Simulation summary

| Formula | Space group | System | Theory | Result | lab value |
|---|---|---|---|---|---|
| IrSeF | P3m1 | - | RPA@r²SCAN | heat of formation -0.7 eV atom⁻¹ | - |
| Ti-In compound Ti₇In₄ | R3̄m | -0.5% [0001] uniaxial strain | BEEF-vdW | DOS within ~0.4 eV of EF 1.328 states/eV per atom; spin polarisation near the Fermi level -4.96 % | - |
| Fe2BiO | I41/amd | - | PBEsol+DMFT | largest long-lived d-shell local moment in the paramagnetic state 2.301 μB; maximum instantaneous local moment of a d shell 2.622 μB | - |
| Y-Au-Hg compound Y₄AuHg | P4/mmm | - | PBEsol | mass per unit volume 7.946 g/cm³; mean nearest-neighbour distance 3.112 angstrom; lattice constant a 3.591 angstrom; lattice constant c 12.21 angstrom; Hg-site bond length averaged over the 8 nearest neighbours 3.167 angstrom | - |
| manganese iron rhodium germanide (MnFeRhGe) | F4̄3m | - | mBEEF | calculated band gap 0.0 eV | - |
| Fe-Ni-Ga-Pb compound Fe₄Ni₂GaPb | P4̄m2 | - | PBEsol | mass per unit volume 10.24 g/cm³; mean nearest-neighbour distance 2.495 angstrom; lattice constant a 3.949 angstrom; lattice constant c 6.421 angstrom; Pb-site bond length averaged over the 14 nearest neighbours 2.766 angstrom | - |
| La-Au compound LaAu₂ | Cmmm | - | AM05+SOC | DOS within ~0.4 eV of EF 0.712 states/eV per atom | - |
| layered lithium chromium oxide | R3̄m | spins antiparallel between neighbouring (0001) planes | PBEsol | net magnetic moment μ 0.0 Bohr magnetons per atom | - |
| Ta-Ru compound Ta₃Ru | P4/mmm | -0.75% equibiaxial strain in (001) | optPBE-vdW | volume per atom 17 Å³/atom | - |
| copper magnesium aluminum selenide (CuMgAlSe₃) | Cm | - | HSE06 | calculated minimum direct band gap 1.947 eV | - |
| Ru-Pd compound RuPd₅ | C2/m | -0.8% [100] uniaxial strain | SOGGA | DOS within ~0.2 eV of EF 1.568 states/eV per atom; energy relative to the unstrained structure 0.728 meV per atom; uniaxial stress (tension positive) -2.062 GPa | - |
| CmS2 | Fm-3m | - | r²SCAN | bulk modulus 71 GPa | - |
| HfSe₃ (hafnium triselenide) | Cmcm | 1 GPa | LDA | DOS within ~0.2 eV of EF 0.104 states/eV per atom | - |
| LaIBr | P21/m | - | TM | calculated band gap 0.0 eV | - |
| Sc₄Sb₂PS | P4/mmm | - | HSE06 | wavenumber of the lowest-lying optical phonon at the Brillouin zone centre (negative if imaginary) 68.99 cm-1 | - |
| stannite Cu2ZnSiTe4 | I-42m | -1.5% biaxial strain in the (110) plane | HSE06 | calculated minimum direct band gap 1.110 eV | unstrained Cu2ZnSiTe4 (stannite, I-42m): band gap 1.47 eV (300 K, direct) |